| Compound | Symmetry | Theory | Remark | Enthalpy of mixing ΔH$_{mix}$ from the P2 end members TiSiO$_4$ and HfSiO$_4$ [meV per atom] |
|---|---|---|---|---|
| HfTi2Si3O12 | P1 | DFT-PBE | doubtful: it includes the strain energy of another functional's geometry | -1.351 |